crystal, symmetry, theory, remark, energy of mixing from Al2Se3 and Al2S3 in the P3m1 structure [meV/atom]
Al4Se3S3, Cm, LDA, doubtful: it includes the strain energy of another functional's geometry, 10.88